Compound	Space group	Case	Method	Longest distance from La to its first shell of neighbours [Å]	Strain normal to the (010) plane [%]
LaAuSe₂	Pnnm	under biaxial strain of -3% in the (010) plane	HSE06 hybrid DFT	3.064	3.900